1. hafnium disulfide (HfS2), two-dimensional (2D) nanosheet: DFT (LDA) calculated smallest direct gap 1.874 eV